Simulation summary

formula, symmetry, system, method, result
full-Heusler NbFe2Al, Fm-3m, +1% biaxial strain in the (110) plane, LDA, total energy per atom referenced to zero strain 3.291 meV per atom; average in-plane stress (σ_xx + σ_yy)/2 (tensile > 0) 4.520 GPa
MgZn4S5, R3m, -, r²SCAN, formation energy from the elements -1.1 eV per atom
SrGa4O7, "C2/c, no. 15", "under uniaxial strain of +1.5% in the [010] direction, other dimensions fixed", HSE, theoretical min. direct gap 4.282 eV
HfPd5, "Cmmm, no. 65", -, SevenNet-l3i5 (machine-learned potential), lowest optical phonon frequency at Γ (imaginary shown as negative) 97.97 cm^-1